{"compound": "CdSnI3Br", "space_group": "Cm", "method": "LDA", "remark": "doubtful: it includes the strain energy of another functional's geometry", "enthalpy of mixing ΔH_mix from the C2/m end members CdSnBr4 and CdSnI4 [meV/atom]": 6.238}
{"compound": "Cd1 F1 P1 Zn1 (11-20) surface", "space_group": "P-6m2, #187", "system": "film 6.1 angstroms in thickness", "method": "PBEsol", "E_surf [J/m2]": 0.51}
{"compound": "LiPd2Sn", "space_group": "Fm-3m", "system": "Cu substituting for Pd, 1 in 16", "method": "BLYP", "remark": "doubtful: it includes the strain energy of another functional's geometry", "substitution energy [eV]": 0.98}
{"compound": "chalcopyrite zinc germanium diarsenide", "system": "substitutional Cu impurity at the Zn site, doped with 25% copper", "method": "r²SCAN", "remark": "doubtful", "c [Å]": 11.18}
{"compound": "beta-bismuth(I) iodide", "system": "neutral Bi vacancy (5-fold site), 24-atom host supercell, Bi-rich regime", "method": "vdW-DF", "remark": "doubtful: it includes the strain energy of another functional's geometry", "E_form [eV]": 0.85}
{"compound": "C2 Ga1 Nb1 (11-20) surface", "space_group": "P-3m1, #164", "system": "film 3.5 angstroms in thickness", "method": "PBEsol", "EA [eV]": 4.56}
{"compound": "NaMgBO3", "space_group": "C2/c", "method": "LDA", "theoretical widest gap in the density of states around EF [eV]": 3.663, "theoretical highest occupied to lowest unoccupied eigenvalue gap [eV]": 3.663}
{"compound": "NaCl-type aluminium arsenide", "system": "substitutional Zn impurity at the Al site, doped with 12.5% zinc", "method": "PBE+D3(BJ)", "remark": "doubtful: the k-mesh, or the interpolation on it, may be too coarse", "electronic density of states near the Fermi level (within about 0.4 eV) [states/eV per atom]": 0.399}
{"compound": "I2 K4 O1 (100) surface", "space_group": "I4/mmm, #139", "system": "film 13.4 angstroms in thickness", "method": "PBE", "E_surf [J/m2]": 0.17}
{"compound": "Fe1 Nb1 O6 Pb2", "space_group": "Pmm2, #25", "system": "substitutional N impurity at the O site (next to 2 Nb), doped with 8.33% nitrogen", "method": "PBEsol", "remark": "not the ground state; doubtful: the moment doesn't fit the electron count, so bands are partly filled on this k-mesh", "theoretical highest occupied to lowest unoccupied eigenvalue gap [eV]": 0.000}
{"compound": "HfMoN2", "space_group": "P-6m2", "system": "(11-20) surface, 7.4 Å film", "method": "PBEsol", "electron work function [eV]": 3.98}
{"compound": "Co3 Pd1 (110) surface", "space_group": "Pmmm, #47", "system": "film 6.2 angstroms in thickness", "method": "PBE", "remark": "doubtful: it includes the strain energy of another functional's geometry", "E_surf [J/m2]": 1.96}